| Crystal | Method | Shortest adsorbate-surface Ir-Ir bond length [Å] | r(Ir–P) within the adsorbate [Å] | max. F-P bond length (adsorbate) [Å] |
|---|---|---|---|---|
| Ir(PF3)2 adsorbed on the Ir(111) surface | rev-vdW-DF2 | 2.61 | 2.18 | 1.58 |